DFT results

With LC-ωPBE-D3(BJ)/SMD//B3LYP-D4, we obtain for the aqueous cleavage of the Si-H bond of Si(OSiH3)(SiH3)2-H (a cluster model of silicon's native oxide) by F⁻ (3 additional explicit H₂O, etchant at 1 mol L⁻¹, associative reaction path) (remark: this method missed its lab check) a ΔG‡ at 25 °C (maximum rise in G from the reactants or any prior minimum) of 93.5 kJ/mol and a log10 of the per-bond transition state theory rate in s⁻¹ at 25 °C in 1 M etchant of -3.6.
Calculations on the aqueous cleavage of the Si-N bond of Si(OH)3-NHCH3 (a cluster model of SiCN) by OH⁻ (3 further explicit waters, etchant at 1 mol/L, associative path) with ωB97M-V/SMD//B3LYP-D4 (remark: this method missed its lab check; ωB97M-V's Si-N barriers are far below those from measured etch rates) yield a ΔG‡ at 25 °C (maximum rise in G from the reactants or any prior minimum) of 47.2 kJ/mol, a log10 of the per-bond transition state theory rate in s⁻¹ at 25 °C in 1 M etchant of 4.5 and a log10 of the bimolecular Eyring rate constant per bond (L mol⁻¹ s⁻¹, 25 °C, dilute limit) of 5.3.